Computed values

According to DD-RSH-CAM with spin-orbit coupling, hexagonal Cs₃Li₂GeAs₃ (P6̄2m) has a theoretical band gap of 1.91 eV.
At the HSE06 level, TlSnBr2F (Imm2) shows a theoretical least direct gap of 3.76 eV.
At the r2SCAN level, orthorhombic PaNpCo₂ (P222₁) shows a density of 14.78 g/cm³, an energy above competing phases of 101 meV/atom, a cohesive energy of 5.12 eV/atom and a states at Fermi level of 1.11 per eV per atom.
According to r²SCAN+rVV10, Na2PdBr6 (P-31m) has a density of 4.27 g/cm³, an energy above competing phases of 124 meV/atom and a cohesive energy of 2.58 eV/atom.
According to r2SCAN, monoclinic Na₄O(O₂) (P2/m) has a net magnetic moment of 0.00 μB/atom.
According to r2SCAN, sodalite-type Ca₄Al₆O₁₃ has a theoretical band gap of 4.51 eV.
At the r2SCAN level, orthorhombic BiHg₂F₅ (Pmc2₁) (remark: without LO-TO splitting) shows a highest zone-center phonon frequency of 458 cm-1.
At the r²SCAN+rVV10 level, Tl2SrSnSe3 (R3m) shows a volume of 30.2 Å³/atom.